First-principles data

hybrid DFT (HSE06) predicts that silicon replacing carbon (Si_{C}) in HfZr2CN2 [I4/mmm] (site fraction 1/5) has a substitutional energy of 3.93 eV.